Calculations on the AgOF(11-1) surface [P-1, #2] with DFT (r2SCAN) yield a surface energy of 0.24 J/m².